First-principles data

PBE+D3(BJ) predicts that VAsCl (P3m1, #156) (+2% equibiaxial strain in (0001)) has a relative change in the (0001) interplanar spacing of -1.285 %. DFT-PBEsol gives CaZn2P2 (P-3m1) (+2% biaxial strain in the (0001) plane) a relative change in the (0001) interplanar spacing of -1.128 %. PBE+D3(BJ) predicts that VSn2S6 (P-3m1, #164) (+2% equibiaxial strain in (0001)) has a relative change in the (0001) interplanar spacing of -2.071 %. PBE+D3(BJ) gives Pt3SSe5 (P3m1, #156) (+3% equibiaxial strain in (0001)) a relative change in the (0001) interplanar spacing of -3.921 %. DFT-PBEsol gives TaCoAl10 (R-3) (-2.4% biaxial strain in the (0001) plane) a relative change in the (0001) interplanar spacing of 1.399 %. DFT-PBE gives CdMg4S4Te (R3m, #160) (-2% equibiaxial strain in (0001)) a relative change in the (0001) interplanar spacing of 1.587 %. DFT-PBEsol predicts that CaCu5-type LaCo5 (-2% equibiaxial strain in (0001)) has a relative change in the (0001) interplanar spacing of 1.792 %. DFT-PBEsol gives Co2Al5 (P63/mmc, #194) (+1.6% equibiaxial strain in (0001)) a relative change in the (0001) interplanar spacing of -0.759 %.